DFT results

According to hybrid DFT (HSE06), C4H16Cl4CuN6 in C2/c has a magnitude of the largest Cu magnetic moment within atomic spheres of 0.65 μB.
At the DFT (r2SCAN) level, Li3ScNp2Se6 in C2/m shows a computed minimum direct band gap of 0.75 eV and a computed E_g^SOC of 0.28 eV.
At the DFT (r2SCAN) level, ThFe2SiC in Cmcm shows a ρλ figure of merit along the worst transport axis of 142 ×10⁻¹⁶ Ω m².
At the DFT (r2SCAN) level, Y2Co2SnC in Immm shows a computed E_g^SOC of 0.00 eV.
At the DFT (r2SCAN) level, recoil-free γ-ray resonance absorption by tin-119 in CaMg2Sn2 in P4/nmm shows a mean isomer shift δ with respect to CaSnO3 or SnO2 of 2.02 mm/s.
According to DFT (r2SCAN), Sc6BiSb2Se3 in C2/m has a V/N of 23.1 A^3/atom.
According to r2SCAN+rVV10, Cs6Au2H3Cl in C2/m has an electron effective mass m* of 0.62 m0.
At the DFT (r2SCAN) level, Y3Ni4Ge2Si2 in Immm shows a minimum Ni–Si interatomic distance of 2.41 Å, a minimum Ge–Ge interatomic distance of 2.57 Å, a minimum Y–Ni interatomic distance of 2.83 Å and a minimum Y–Ge interatomic distance of 2.85 Å.
According to DFT (r2SCAN), AuGeAs in C2 has an energy separation between the two highest valence bands of 1.16 eV.
At the DFT (r2SCAN) level, Ba2PdZn2 in C2/m shows an absorptive part of the interband relative permittivity at 0.5 eV of 71, an absorptive part of the interband relative permittivity at 0.75 eV of 44, an absorptive part of the interband relative permittivity at 1 eV of 33, an absorptive part of the interband relative permittivity at 1.25 eV of 23, an absorptive part of the interband relative permittivity at 1.5 eV of 21 and an absorptive part of the interband relative permittivity at 2 eV of 10.
According to DFT (r2SCAN), Sr2CrPt4Ge3 in P-4m2 has a Drude plasma frequency of 3.13 eV, an rms electron group velocity at E_F of 4.29 ×10⁵ m/s, a product of resistivity and mean free path of 23.1 ×10⁻¹⁶ Ω m², a lowest free-carrier plasma energy of 0.76 eV, a ħω_p (max) of 3.79 eV and a ρλ product along the best axis of 15.8 ×10⁻¹⁶ Ω m².
According to DFT (r2SCAN), Sc4PdIn12 in Im-3m has a partial DOS of Sc 3d states at E_F per eV and Sc atom of 0.62, a partial DOS of Pd 4d states at E_F per eV and Pd atom of 0.10, a partial DOS of In 5s states at E_F per eV and In atom of 0.061 and a partial DOS of In 5p states at E_F per eV and In atom of 0.14.